Simulation summary

formula & case & method & remark & result \\
\hline
bare RuAl(110) surface & F atom (in F5Mo; bonded to Mo) of reacted MoF6 (split into F5Mo (on Al and Ru) and F (on Al and Ru)), at a coverage of 1.00/nm² & r²SCAN ΔSCF on r²SCAN+rVV10 geometries & not checked against measurements; other products may be lower & F 1s CLS vs. Mo-bonded F in gas-phase MoF6 (WF of the adsorbate-free surface added) -4.19 eV; F 1s BE shift, initial-state part (adsorbate-free surface WF added, reference: F bonded to Mo in gas-phase MoF6) -1.62 eV; final-state term of ΔBE(F 1s) vs. F bonded to Mo in gas-phase MoF6, after adding the work function Φ of the adsorbate-free surface -2.57 eV \\
non-crystalline HfO2 carrying 6.7 OH per nm² of surface & F atom (bonded to Hf of the surface; accepting an H bond from O) of reacted HF (split into F (on Hf) and H (on O)), at a coverage of 0.84/nm² & HSE06 ΔSCF on r²SCAN+rVV10 geometries & not checked against measurements; one small patch, and a learned potential made the glass; other products may be lower & F 1s core-level shift with respect to H-bound F in gaseous HF -5.61 eV \\